With LDA+U, we obtain for Mg3CoF8 in C2/m a net magnetic moment of 0.2 μB per atom.
Calculations on La2PtAl6Si4(10-11) surface in R-3m, No. 166 (10.8 Å thick film) with r2SCAN+SOC (remark: doubtful: it includes the strain energy of another functional's geometry) yield a surface energy of 1.2 J/m².
With r2SCAN+rVV10, we obtain for LaZn2As2(10-11) surface in P-3m1, No. 164 (9.7 Å thick film) a calculated band gap of 0.0 eV.
With r2SCAN+SOC, we obtain for L10 CoNi(110) surface (6.9 Å thick film) (remark: doubtful: it includes the strain energy of another functional's geometry) a surface energy of 2.5 J/m².
Calculations on RbLiPdF6(11-20) surface in P312, No. 149 (7.9 Å thick film) with HSE12s yield an ionization potential of 8.4 eV.
Calculations on a neutral tantalum monovacancy in Ta4NiAl in P4/mcc, No. 124 (24-atom cell, μ_i = μ_i(pure element)) with HSE06 (remark: doubtful: it includes the strain energy of another functional's geometry) yield a formation energy of 4.0 eV.
Calculations on a germanium-for-tin substitution in SnZnCrSe4 in Imma, No. 74 (1-in-4 replacement) with r2SCAN yield a lattice constant a of 7.651 Å, a lattice constant b of 7.681 Å, a lattice constant c of 10.93 Å, a mean distance from the doped site to its 6 nearest neighbours of 2.695 Å and a change in volume per atom of -1.588 %.
Calculations on HfNi2Si2 in P4/nmm, No. 129 with PET-OMat-S (machine-learned potential) yield a shear modulus (Hill average) of 68.34 GPa, a Young's modulus (Hill average) of 180.9 GPa, an elastic constant C11 of 237.9 GPa, an elastic constant C12 of 122.4 GPa, an elastic constant C13 of 145.7 GPa and an elastic constant C33 of 234.7 GPa.
Calculations on a tin-for-copper substitution in CuO in P42/mmc, No. 131 (1-in-16 replacement) with OFR2 yield a density of states within about 0.4 eV of the Fermi level of 0.571 states/eV per atom.
Calculations on HfTi2Pt2NiAl3 in Amm2 with r2SCAN yield a density of 9.442 g/cm³, a mean distance to the nearest neighbour of 2.559 Å, a lattice constant a of 3.357 Å, a lattice constant b of 12.11 Å, a lattice constant c of 6.956 Å and a mean distance from Hf to its 11 nearest neighbours of 2.878 Å.
With r2SCAN+rVV10, we obtain for Zr3ZnN(110) surface in Cmcm, No. 63 (12.7 Å thick film) a work function of 3.3 eV.
Calculations on BaMg2Bi2(101) surface in I4/mmm, No. 139 (17.6 Å thick film) with AM05 yield an ionization potential of 4.0 eV.
With r2SCAN+rVV10, we obtain for TiMo3Se4Te4 in P3m1, No. 156 a lattice constant a of 3.469 Å and a lattice constant c of 26.98 Å.
Calculations on the (11-20) surface of YNi2Ga in R-3m (12.3 Å film) with r2SCAN-L yield a density of states within about 0.2 eV of the Fermi level of 0.710 states/eV per atom.
With HSE06, we obtain for a neutral iodine monovacancy (next to 2 Ge) in Cs2GeI4 in I4/mmm, No. 139 (35-atom host supercell) a largest spin moment on one atom of 0.145 μB.
With mBEEF, we obtain for a neutral tellurium monovacancy (site 2 of 3) in Ti5Te8 in C2/m, No. 12 (tellurium-rich, 26 atoms/cell) (remark: doubtful: it includes the strain energy of another functional's geometry) a formation energy of 2.3 eV.
Calculations on a neutral gallium-on-zirconium antisite defect in ZrGaSe in P4/nmm, No. 129 (24-atom cell, μ_i = μ_i(pure element)) with PBEsol yield a formation energy of 3.2 eV.
Calculations on a neutral Al vacancy in MgPt2Al in I4/mmm (32-atom cell) with r2SCAN yield a mean outward shift of the defect site's first shell of neighbours of -0.015 Å and a largest shift of a host atom of 0.215 Å.
Calculations on the (100) surface of KCeSe4 in P4/nbm (6.3 Å film) with PBEsol yield an ionization potential of 4.1 eV.
With HSE06, we obtain for the (100) surface of Sr4CaS5 in I4/mmm (6.3 Å film) a calculated smallest direct gap of 2.155 eV.
Calculations on a neutral cadmium-on-magnesium antisite defect (site 2 of 2) in MgCd2ZnO4 in P3m1, No. 156 (48-atom host supercell) with r2SCAN yield a mean outward shift of the defect site's first shell of neighbours of 0.188 Å and a largest shift of a host atom of 0.225 Å.
With SCAN+rVV10, we obtain for Mg2Cd3Se2Te3(100) surface in Imm2, No. 44 (8.9 Å thick film) (remark: doubtful: the cells may differ in a second way, such as a distortion that only some of them made, so their differences needn't come from the stated change) a calculated smallest direct gap of 1.842 eV.
Calculations on CaCuBi in P4/nmm, No. 129 with HSEsol yield a density of states within about 0.4 eV of the Fermi level of 0.076 states/eV per atom.
Calculations on an indium-for-magnesium substitution (next to 6 Mg and 8 Y) in Mg3Y4Ga in P4/mmm, No. 123 (1-in-12 replacement) with mBEEF yield a density of states within about 0.4 eV of the Fermi level of 0.764 states/eV per atom.